Computed values

We ran HSE06 on a S_Te center (site 2 of 4) in Mo₂Se₂Te₄W [P3m1] (substitution level 1/28) (remark: doubtful: it includes the strain energy of another functional's geometry) and found that its substitution energy is -0.98 eV.
When a P_N center in As₃In₄N [P4̄m2] (substitution level 1/4) is calculated with SevenNet-0+D3(BJ) (machine-learned potential), the substitution energy is -1.17 eV.
We ran rVV10 on a Sc_Hf center in hafnium pentatelluride (HfTe₅) [Cmcm] (substitution level 1/6) (remark: doubtful) and found that its substitution energy is -0.43 eV.
We ran r2SCAN-L on a Na_Zr center (site 1 of 2) in Hf₄TiZr₃ [Pmn2₁] (substitution level 1/12) (remark: doubtful: it includes the strain energy of another functional's geometry) and found that its substitution energy is 1.87 eV.